Cd4ZnSTeSe3 (C2), +0.8% uniaxial strain along [010]
functional: DFT (r2SCAN)
ΔE vs. the undeformed cell: 0.156 meV per atom
uniaxial tensile stress (negative in compression): 0.268 GPa

LiLuNiPb (F4̄3m), (001) plane strained biaxially by +1.5%
functional: PBE0-1/3
theoretical E_g (direct): 1.410 eV

CdFeRh₄Al₂ (P4/mmm)
functional: DFT (r2SCAN)
average DOS within approximately ±0.2 eV of the Fermi level: 0.180 states/eV per atom
spin polarisation of the electronic states near the Fermi level: -14.53 %
G_Hill: 95.57 GPa
E_VRH: 247.2 GPa
elastic stiffness coefficient c11: 332.6 GPa
elastic stiffness coefficient c12: 121.1 GPa

GeCO4 (I-4)
functional: vdW-DF-cx
G_Hill: 36.83 GPa
E_VRH: 93.47 GPa
elastic stiffness coefficient c11: 118.5 GPa
elastic stiffness coefficient c12: 13.96 GPa
elastic stiffness coefficient c13: 62.14 GPa

LuCoF₅ (C2/c)
functional: DFT (PBEsol)
volume per atom: 14 Å3/atom

Li₆AsBi (P6̄m2)
functional: DFT (r2SCAN)
heat of formation: -0.7 eV per atom

LaRuC₂ (Cmcm)
functional: DFT (r2SCAN)
volume per atom: 14 Å3/atom

HfZr₅GaSb₂ (Amm2)
functional: r²SCAN+SOC
volume per atom: 22 Å3/atom

Pb2MgSbP (Cmc21)
functional: DFT (PBEsol)
volume per atom: 27 Å3/atom

Zr₃Si (Pmmn)
functional: DFT (r2SCAN)
average DOS within approximately ±0.2 eV of the Fermi level: 0.639 states/eV per atom

Cs₂Hg₂Se₃ (C2/m)
functional: DFT (r2SCAN)
volume per atom: 36 Å3/atom

In₂GaBSb₄ (I4̄2m)
functional: DFT (r2SCAN)
theoretical electronic band gap: 0.0 eV